Simulation summary

We ran r²SCAN with HSE06 band edges on interstitial H in Cs2SO4 (Pnma) and found that its E(1+/1-) - E_VBM is 4.04 eV and its E_CBM - E(1+/1-) is 2.98 eV. When a vacancy of N next to interstitial H in BN (F-43m) is calculated with r²SCAN (remark: v_N–H_i(-1) can rearrange into a lower defect; v_N–H_i can rearrange into a lower defect), the E(0/1-) - E_VBM is 4.46 eV.